{"compound": "a bilayer of α-In2Se3 (fourfold side down) on α-In2Se3 (fourfold side up) midway between AcBbA BcCaB and AcBbA CaAbC stacking", "system": "at -1% biaxial strain, sites lettered from the bottom, anions in capitals", "method": "rev-vdW-DF2", "remark": "not checked against measurements; a layer's own planes slip at some shifts, so it may keep its form only by symmetry; sensitive to the choice of valence shells", "energy referenced to the AcBbA BcCaB stacking sequence [meV per unit cell]": 19.03, "van der Waals gap (distance between facing atomic planes) [Å]": 3.188}